Computed values

SrGa2Bi (space group P4/mmm), on the lattice of SrSn2Bi | PET-MAD-S 1.6 (machine-learned potential) | wavenumber of the lowest-lying optical phonon at the Brillouin zone centre (negative if imaginary) -63.34 cm⁻¹
InGa3AlAs5 (space group R3m) | r2SCAN+D3(BJ) | electron effective mass 0.06 m_0
Ag2In (space group Fd-3m) | PET-OMat-S (machine-learned potential) | enthalpy of formation -0.01 eV per atom
ordered LaTe0.5S0.5 (space group R3m), on the lattice of Y2TeS | r2SCAN+SOC | computed energy gap 0.00 eV
Ba2CaSbBr2Cl (space group P4/mmm) | PBEsol | bulk modulus K 27 GPa
KCd2InSe2S2 (space group Fmm2) | PBEsol | electron effective mass 0.14 m_0
Ba2OTe (space group P4/nmm) | MACE-MPA-0 (machine-learned potential) (remark: without LO-TO splitting) | highest-frequency Γ mode without LO–TO splitting 363 cm⁻¹
Li4AgCl5 (space group R3m) | PET-OMat-S (machine-learned potential) | G_Hill 7.78 GPa | Young's modulus (Voigt–Reuss–Hill average) 21.11 GPa | stiffness matrix element C11 35.12 GPa | stiffness matrix element C12 18.76 GPa | stiffness matrix element C13 17.76 GPa | stiffness matrix element C33 44.41 GPa